Simulation summary

With hybrid DFT (HSE06), we obtain for RaI2 (space group Fm-3m) a calculated least direct gap of 4.71 eV and a calculated band gap with spin-orbit coupling of 4.46 eV.

Calculations on AlO5ScSi (space group P2_1/c, No. 14) with the learned potential PET-MAD, at its own relaxed structure and not DFT's yield a volume in a learned potential, at its own relaxed structure of 10.35 Å³ per atom, a formation energy in a learned potential, at its own relaxed structures of -3.282 eV per atom and an energy above rivals in a learned potential, at its own relaxed structures of 123 meV per atom.

With DFT (r2SCAN), we obtain for CaHf2MnSe6 (space group Cmc2_1, No. 36) a volume of 24.4 Å³ per atom.

Calculations on CaCoCrSe6V (space group P-1, No. 2) with DFT (r2SCAN) yield a volume of 21.4 Å³ per atom.